| compound | case | method | top filled electronic level, measured from the vacuum level on the side where the atom sits [eV] | ε<sub>LUMO</sub> relative to E<sub>vac</sub> on the atom's side [eV] |
|---|---|---|---|---|
| single Mg atom on freestanding monolayer h-BN with a tetravacancy (one N and its three nearest neighbours missing) | where it lands, in a periodic sheet of 68 atoms | HSE06+rVV10 on r²SCAN+rVV10 geometries | -6.38 | -5.41 |